Crystal & Symmetry & System & Functional & Near-Fermi-level density of states (DOS, window half-width ≈ 0.4 eV) [states/eV per atom] \\
\hline
Si6C5Ge & P1 & - & DFT (PBE) & 0.080 \\
ReSnS4 & P-6m2 & Se_S center (next to 3 Re), 1 in 16 & DFT (LDA) & 0.355 \\